vdW-DF-cx run on ordered Mg₀.₅Cd₀.₅S [#8] finished: mean electron effective mass = 0.20 electron masses
HSE06 run on Al₂PBi [#122], substitutional silicon impurity at the phosphorus site (Si_P), 1 in 8 finished: calculated widest gap near the Fermi level = 1.237 eV, calculated gap between filled and empty levels = 0.000 eV
SCAN+rVV10 run on Hf₂Zn₂Ga [#65] finished: density of states within about 0.2 eV of the Fermi level = 0.422 states/eV per atom
MGGAC run on LuCu₂O₄ [#88] finished: net magnetic moment = 0.14 μB per atom